First-principles data

formula & symmetry & method & result \\
\hline
Ru2MoGa & Fm-3m & r2SCAN & maximum local magnetic moment 0.58 μ_B; magnetization 0.00 T; magnitude of the spin polarization at the Fermi level 0.00 %; min(E$_{non}$-FM) − E$_{FM}$ -10 meV per magnetic atom \\
BaO3 & P-421m & r2SCANh & formation energy per atom -1.43 eV/atom \\
tetragonal silicon disulfide & - & r2SCAN & modulus of elasticity in shear 22 GPa; elastic modulus (E) 53 GPa \\
orthorhombic MgCrVO$_4$ & Imma, orthorhombic & spin-polarised G0W0 from HSE06 (with PBEsol+U's spin-orbit coupling added) & energy separation between spin-up and spin-down conduction band minima from one-shot GW on HSE06 with spin-orbit interaction 0.98 eV; G0W0(HSE06) quasiparticle gap including SOC 3.25 eV; HSE06+G0W0+SOC energy of the lowest empty d level relative to the conduction band minimum 0.00 eV \\